First-principles data

Q: What does LAK on r2SCAN geometries give for a Ga atom (bonded to 4 O; 3.58 Å from the defect) at an O vacancy (charge +2; the missing O was bonded to 1 In, 1 Ga and 2 Zn; nearest metals Zn at 2.1 Å, In at 2.2 Å, Zn at 2.3 Å, Ga at 2.6 Å and Ga at 3.6 Å) in InGaZnO4 (amorphous, quench rate = 3 K/ps) (remark: such values missed their lab check; a learned potential made the glass; includes a lasting rearrangement of the glass)?
A: The ⁷¹Ga quadrupolar coupling constant C_Q is -6.3 MHz.